Simulation summary

When the reaction ZnEt2 → ZnEt* + Et* (ZnEt2 = diethylzinc) on bare (100) face of TiN (slab cell with a surface area of 1.16 nm²) is calculated with RPBE//r2SCAN+rVV10 (remark: not checked against measurements), the reaction energy from the separated reactants to the adsorbed products is 0.89 eV.